DFT results

thortveitite-type In₂Ge₂O₇ [#12] by a calculation of effective masses (r2SCAN on HSE06's structure, without spin-orbit coupling) → vertical energy spacing from the valence band edge to the next band below 0.39 eV
SrI₂ [#136] by a calculation of effective masses (r2SCAN on HSE06's structure, without spin-orbit coupling) → vertical energy spacing from the valence band edge to the next band below 0.25 eV
LiZn2GeO3N [Pmn21] by a calculation of effective masses (r2SCAN on HSE06's structure, without spin-orbit coupling) → vertical energy spacing from the valence band edge to the next band below 0.08 eV
MgSeO₄ [#63] by a calculation of effective masses (r2SCAN on HSE06's structure, without spin-orbit coupling) → vertical energy spacing from the valence band edge to the next band below 0.65 eV
TaSbO₅ [#9] by a calculation of effective masses (r2SCAN on HSE06's structure, without spin-orbit coupling) → vertical energy spacing from the valence band edge to the next band below 0.41 eV
Li₂CdGa₂O₅ [#21] by a calculation of effective masses (r2SCAN on HSE06's structure, without spin-orbit coupling) → vertical energy spacing from the valence band edge to the next band below 0.03 eV
Li₂InGeO₃N [#31] by a calculation of effective masses (r2SCAN on HSE06's structure, without spin-orbit coupling) → vertical energy spacing from the valence band edge to the next band below 0.09 eV
TlYTe₄ [#125] by r2SCAN+rVV10 → vertical energy spacing from the valence band edge to the next band below 0.80 eV, minimum energy spacing between the highest and second-highest valence bands near the band edge 0.73 eV, splitting between the spin-up and spin-down valence band maxima 0.00 eV
Zn₂GaPN₄ [#31] by a calculation of effective masses (r2SCAN on HSE06's structure, without spin-orbit coupling) → vertical energy spacing from the valence band edge to the next band below 0.29 eV
ordered ZnSe₀.₈₇₅S₀.₁₂₅ [#216] by a calculation of effective masses (r2SCAN on HSE06's structure, without spin-orbit coupling) → vertical energy spacing from the valence band edge to the next band below 0.00 eV
HfAs₂O₇ [#176] by a calculation of effective masses (r2SCAN on HSE06's structure, without spin-orbit coupling) → vertical energy spacing from the valence band edge to the next band below 0.00 eV
LiZnGaO₃ [#21] by a calculation of effective masses (r2SCAN on HSE06's structure, without spin-orbit coupling) → vertical energy spacing from the valence band edge to the next band below 0.06 eV